First-principles data

crystal & space group & case & theory & remark & electronic density of states near the Fermi level (within about 0.4 eV) [states/eV per atom] \\
\hline
Mg2Ga & P31c & Si substituting for Ga (9-fold site), 1 in 18 & vdW-DF-cx & doubtful: the cells may differ in a second way, such as a distortion that only some of them made, so their differences needn't come from the stated change & 0.318 \\